First-principles data

| formula | case | functional | remark | IR intensity per cell summed over both in-plane directions [km/mol] |
|---|---|---|---|---|
| Si(110) covered with hydrogen except at the reacting site | band of the bend of SiH bonded to two Cl and Si (the lower in wavenumber of 2 such; one mode per cell) at the reacting site after the step SiHCl3(g) → SiHCl2* + Cl* (at two bonded surface atoms (bare Si and bare Si)), cell area 1.3 nm² | GGA-PBEsol | not checked against measurements; the product may have lower forms; rough, from few k-points | 80 |